Simulation summary

Q: What does PET-OMAD-S (machine-learned potential) give for LaCuPb (P6_3mc, hexagonal) (biaxial ε∥ = +1.5%, (10-10) plane)?
A: The strain-induced change in total energy is 3.121 meV/atom and the average in-plane stress (σxx + σyy)/2 (tensile > 0) is 1.349 GPa.